r2SCAN+U predicts that NaV2F6 [#136] has a computed E_g (direct) of 0.22 eV.